Computed values

| Formula | Symmetry | System | Theory | Remark | Result |
|---|---|---|---|---|---|
| Ta2VCN2 | Ama2 | - | DFT-HSE06 | - | density of states N(E) averaged over approximately E_F ± 0.4 eV 0.197 states/eV per atom |
| Hf2TaMoS4Se4 | C2/m | - | PBEsol+SOC | not the ground state | density of states N(E) averaged over approximately E_F ± 0.4 eV 0.546 states/eV per atom; largest single-site spin moment (m_max) 0.002 μB |
| BaCa3Pb8 | R32 | - | DFT-PBEsol | - | density of states N(E) averaged over approximately E_F ± 0.4 eV 0.475 states/eV per atom |
| SrPdAs | I4_1md | - | DFT-PBEsol | - | density of states N(E) averaged over approximately E_F ± 0.4 eV 0.432 states/eV per atom; maximum phonon frequency at Γ (simulation cell) 222.5 cm^-1 |
| BaSrFe2O6 | Fm-3m | - | DFT (LDA) | - | density of states N(E) averaged over approximately E_F ± 0.4 eV 0.253 states/eV per atom; near-E_F spin polarization -27.79 %; largest single-site spin moment (m_max) 2.514 μB |
| CuAgP | F-43m | - | optB86b-vdW | - | density of states N(E) averaged over approximately E_F ± 0.4 eV 0.427 states/eV per atom |
| Pt4S3Se5 | P3m1 | +2% isotropic strain within the (0001) plane | rev-vdW-DF2 | - | density of states N(E) averaged over approximately E_F ± 0.4 eV 0.259 states/eV per atom |
| CdInGa4 | I-4m2 | - | DFT-PBEsol | - | density of states N(E) averaged over approximately E_F ± 0.4 eV 0.388 states/eV per atom; maximum phonon frequency at Γ (simulation cell) 218.9 cm^-1 |
| SnP | Cm | - | rVV10 | - | density of states N(E) averaged over approximately E_F ± 0.4 eV 0.120 states/eV per atom |
| Sc2ZrPdPt2 | C2/c | -1% biaxial strain in the (001) plane | r²SCAN+SOC | - | density of states N(E) averaged over approximately E_F ± 0.4 eV 0.471 states/eV per atom |
| Ti2Mo2S5Te3 | P3m1 | - | rVV10 | - | density of states N(E) averaged over approximately E_F ± 0.4 eV 0.511 states/eV per atom; polycrystalline shear modulus in the Voigt-Reuss-Hill approximation 15.79 GPa; Young's modulus (Voigt–Reuss–Hill average) 42.10 GPa; elastic stiffness coefficient c11 96.13 GPa; elastic stiffness coefficient c12 54.11 GPa; elastic stiffness coefficient c13 15.35 GPa |
| fluorite-type PtAl2 | Fm-3m | - | SCAN+rVV10 | doubtful | density of states N(E) averaged over approximately E_F ± 0.4 eV 0.323 states/eV per atom |
| Cu2SnGeAs4 | I-4 | - | optPBE-vdW | - | density of states N(E) averaged over approximately E_F ± 0.4 eV 0.462 states/eV per atom; excess enthalpy over a mechanical mixture of I-42d CuGeAs2 and I-42d CuSnAs2 2.574 meV atom⁻¹ |
| Ti4Rh3Au5 | C2/m | - | rev-vdW-DF2 | - | density of states N(E) averaged over approximately E_F ± 0.4 eV 1.048 states/eV per atom |
| Hf2Br5Cl | Amm2 | - | rVV10 | - | density of states N(E) averaged over approximately E_F ± 0.4 eV 0.553 states/eV per atom; polycrystalline shear modulus in the Voigt-Reuss-Hill approximation 11.40 GPa; Young's modulus (Voigt–Reuss–Hill average) 28.57 GPa; maximum phonon frequency at Γ (simulation cell) 277.4 cm^-1; VRH Poisson's ratio 0.254 |
| AlB2-type ScB2 | P6/mmm | - | r²SCAN+D3(BJ) | - | density of states N(E) averaged over approximately E_F ± 0.4 eV 0.270 states/eV per atom; direction-averaged Drude plasma frequency 5.617 eV; intraband plasma frequency ω_p (E ∥ ab) 5.752 eV; c-axis Drude plasma frequency 5.337 eV; (ρλ)_avg over directions 10.52 10⁻¹⁶ Ω m²; resistivity–mean free path product in the basal plane 9.869 10⁻¹⁶ Ω m² |
| Ga2B5N6P | R3m | - | rev-vdW-DF2 | - | density of states N(E) averaged over approximately E_F ± 0.4 eV 0.039 states/eV per atom |
| TaW5 | P-1 | - | DFT-HSE06 | - | density of states N(E) averaged over approximately E_F ± 0.4 eV 0.281 states/eV per atom |
| TaNb3Rh4In2 | Amm2 | - | DFT (LDA) | - | density of states N(E) averaged over approximately E_F ± 0.4 eV 0.808 states/eV per atom |
| Ga4Al2N4SbP | Cm | (100)-plane biaxial strain: +3%, cell clamped out of plane | DFT (LDA) | - | density of states N(E) averaged over approximately E_F ± 0.4 eV 0.116 states/eV per atom |
| TaRuVN3 | P3 | - | DFT-HSE06 | - | density of states N(E) averaged over approximately E_F ± 0.4 eV 0.291 states/eV per atom |
| LuNi3Cu2 | P6/mmm | - | DFT (LDA) | - | density of states N(E) averaged over approximately E_F ± 0.4 eV 0.811 states/eV per atom |
| WSO2 | Cmmm | - | DFT-PBEsol | - | density of states N(E) averaged over approximately E_F ± 0.4 eV 0.287 states/eV per atom; maximum phonon frequency at Γ (simulation cell) 922.3 cm^-1 |
| CrAl2ScN | P4/mmm | - | DFT-PBEsol | - | density of states N(E) averaged over approximately E_F ± 0.4 eV 0.853 states/eV per atom; near-E_F spin polarization -8.25 % |